Li2Rb2GeO4 (space group P-1, no. 2), at 300 K | r²SCAN | frequency below which heat is carried (50%): 42 cm-1 | frequency below which heat is carried (90%): 216 cm-1
PdZnSr3O6 (space group R-3c, no. 167), at 300 K | r²SCAN | frequency below which heat is carried (50%): 58 cm-1 | frequency below which heat is carried (90%): 218 cm-1